DFT results

Q: What does r2SCAN+rVV10 give for La2Hf2O5Te2 (space group I4/mmm)?
A: The average vibrational frequency of the lanthanum atoms is 132 cm-1, the average vibrational frequency of the hafnium atoms is 162 cm-1, the average vibrational frequency of the oxygen atoms is 393 cm-1 and the average vibrational frequency of the tellurium atoms is 111 cm-1.

Q: What does r2SCAN meta-GGA give for weberite-type Y3TaO7 (space group C2221)?
A: The coefficient of thermal expansion (CTE) in the a direction at 300 K is -6.2 ×10⁻⁶ K⁻¹, the αb (300 K) is 6.3 ×10⁻⁶ K⁻¹ and the αc(300 K) is 12.5 ×10⁻⁶ K⁻¹.